First-principles data

Task: estimate the LDA result for Ce-substituted perovskite CaTiO3 (1 Ce on Ti sites per 8 formula units) (no residual stress, S.G. P1, a ≤ b ≤ c in the pseudocubic frame) (remark: the same calculation in PBEsol on the r2SCAN+rVV10 structure missed its lab check).
Answer: electronic contribution to the permittivity along a 5.96, high-frequency relative permittivity ε∞ in the b direction 5.89 and high-frequency relative permittivity parallel to the c axis 5.85

Q: What does PBEsol give for Sn-substituted perovskite SrZrO3 (2 Sn on Zr sites per 8 formula units) (single SQS cell, stress σ = 0, SG P21/m, pseudocubic setting with a ≤ b ≤ c) (remark: the same calculation in PBEsol on the r2SCAN+rVV10 structure missed its lab check)?
A: The electronic contribution to the permittivity along a is 4.54, the high-frequency relative permittivity ε∞ in the b direction is 4.58 and the high-frequency relative permittivity parallel to the c axis is 4.58.